DFT results

ZrCoSi (001) surface (Pnma, no. 62), slab thickness = 17.6 Å by PBEsol => specific surface energy 2.8 J m⁻²
CsRbPdSe2 (Imm2), (100) surface, 3.8 Å film by PET-OMat-S+D3(BJ) (machine-learned potential) => specific surface energy 0.6 J m⁻²
Mg<sub>5</sub>Se<sub>4</sub>Te (100) surface (I-4m2, no. 119), slab thickness = 6.4 Å by PBEsol => specific surface energy 0.5 J m⁻²
SrMg<sub>2</sub>Pt (001) surface (Cmcm, no. 63), slab thickness = 4.1 Å by PBEsol => specific surface energy 0.8 J m⁻²
NbNi (110) surface (P4/mmm, no. 123), slab thickness = 5.7 Å by PBEsol => specific surface energy 2.5 J m⁻²
EuCrO<sub>4</sub> (110) surface (I4<sub>1</sub>/amd, no. 141), slab thickness = 5.2 Å by r2SCAN => specific surface energy 0.6 J m⁻²
Ba<sub>2</sub>PtPdGa<sub>6</sub> (11-20) surface (R-3m, no. 166), slab thickness = 13.1 Å by WC (remark: doubtful: it includes the strain energy of another functional's geometry) => specific surface energy 0.9 J m⁻²
Sc<sub>4</sub>SiSe<sub>3</sub> (100) surface (I4/mmm, no. 139), slab thickness = 13.5 Å by PBEsol => specific surface energy 0.7 J m⁻²
NbW<sub>2</sub>Mo<sub>3</sub> (010) surface (Cmmm, no. 65), slab thickness = 14.2 Å by HISS (remark: doubtful: it includes the strain energy of another functional's geometry) => specific surface energy 4.8 J m⁻²
Cd<sub>2</sub>HgSe<sub>2</sub>Te (100) surface (Imm2, no. 44), slab thickness = 11.0 Å by HSE12+SOC (remark: doubtful: it includes the strain energy of another functional's geometry) => specific surface energy 0.2 J m⁻²
CrIrNi (P21/m), (010) surface, 6.2 Å film by PET-OMat-S (machine-learned potential) => specific surface energy 2.5 J m⁻²
AgCu<sub>3</sub> (100) surface (P4/nmm, no. 129), slab thickness = 8.2 Å by MACE-MPA-0 (machine-learned potential) => specific surface energy 1.2 J m⁻²